Computed values

Q: What does r2SCAN give for Ba4MgZn3Al2 (No. 8)?
A: The mean distance from Zn to its 3 nearest neighbours is 2.657 Å and the mean distance from Mg to its 3 nearest neighbours is 2.861 Å.

Task: estimate the PBEsol result for RuMo3C2N2 (No. 164).
Answer: elastic constant C33 851.2 GPa, elastic constant C44 253.2 GPa, Poisson's ratio (Hill average) 0.236, longitudinal speed of sound in a polycrystal 8.672 km/s, transverse speed of sound in a polycrystal 5.100 km/s and elastic Debye temperature 785.4 K

Q: What does r2SCAN give for N2H8AtCl (No. 216)?
A: The mean electronic relative permittivity is 3.124, the long-wavelength refractive index (mean over directions) is 1.767 and the birefringence (extraordinary less ordinary index) is 0.000.

Task: estimate the r2SCANh result for orthorhombic tin selenide (No. 62).
Answer: theoretical band gap 1.27 eV
In the lab, it shows a band gap of 0.9 eV (approximate).

Q: What does HSE06 give for InGa2Al2As5 (No. 119) (+3% uniaxial strain along [110])?
A: The lattice constant a is 4.117 Å, the lattice constant c is 28.64 Å, the density is 4.674 g/cm³, the mean distance to the nearest neighbour is 2.493 Å, the shortest distance from Ga to its first shell of neighbours is 2.479 Å and the longest distance from Ga to its first shell of neighbours is 2.489 Å.

Task: estimate the HSEsol result for Ru2CoNi2 (No. 12) (remark: doubtful: the cell isn't fully relaxed).
Answer: theoretical band gap 0.00 eV

Q: What does LDA give for W3Rh (Fm-3m) (remark: without LO-TO splitting)?
A: The top optical phonon is 177 cm-1.

Task: estimate the rev-vdW-DF2 result for ruthenium monoboride (RuB) (No. 187).
Answer: density of states within about 0.2 eV of the Fermi level 0.282 states/eV per atom and mean Fermi velocity 6.518 10⁵ m/s

Task: estimate the PBEsol result for FrYO2 (No. 194).
Answer: elastic Debye temperature 293.9 K

Task: estimate the PBEsol result for BeCd4SSe4 (No. 44).
Answer: theoretical band gap 0.75 eV

Q: What does PET-OMat-S+D3(BJ) (machine-learned potential) give for alpha-cadmium diphosphide?
A: The energy of formation is -0.06 eV/atom.

Task: estimate the r2SCAN result for δ-Pd2Al3 (+2% biaxial strain in the (11-20) plane, other dimensions held) (remark: without LO-TO splitting).
Answer: top optical phonon 306 cm-1

Task: estimate the r2SCAN result for CaAl2C2 (No. 164) (-1.2% biaxial strain in the (0001) plane).
Answer: volume 12.7 Å³/atom

Q: What does PET-OMat-S+D3(BJ) (machine-learned potential) give for β-molybdenum disilicide (No. 180) (+2.4% biaxial strain in the (10-10) plane, other dimensions held)?
A: The lowest optical phonon at the zone centre (negative if imaginary) is 179.8 cm⁻¹.

Task: estimate the r2SCAN+D3(BJ) result for MgSnO2 (No. 107) (+1% biaxial strain in the (100) plane, other dimensions held).
Answer: lowest optical phonon at the zone centre (negative if imaginary) 216.6 cm⁻¹

Task: estimate the HSE06 result for Sr6As3P (No. 8) (remark: doubtful: it relaxed to a cell whose proportions differ from the given one's by over 8%).
Answer: bulk modulus 29 GPa